{"compound": "LaY5Sb6", "space_group": "C2/m", "system": "(010) surface, slab thickness = 6.5 Å", "method": "r²SCAN", "γ_surf [J m-2]": 1.2}